First-principles data

formula & system & method & minimum Wiberg bond order between Fe and a carboxyl O of the ligand & highest WBI among the bonds from Fe to the ligand's carboxyl O atoms & Wiberg bond index (WBI) of the Fe–water bond \\
\hline
aqueous [Fe(C2O4)2(H2O)2]⁻ ion & octahedral, sextet, ligand bound by 4 carboxyl O; ligand, in any protonation state: oxalate & ωB97M-V/SMD//B3LYP-D4 with no outer waters & 0.30 & 0.34 & 0.19 \\